{"compound": "Ca3Cu2Al7", "space_group": "R-3m", "method": "DFT (r2SCAN)", "elastic modulus c11 [GPa]": 135, "elastic modulus c12 [GPa]": 36.6, "elastic modulus c13 [GPa]": 38.0, "elastic modulus c33 [GPa]": 154, "elastic modulus c44 [GPa]": 56.0, "elastic modulus c14 [GPa]": -3.4}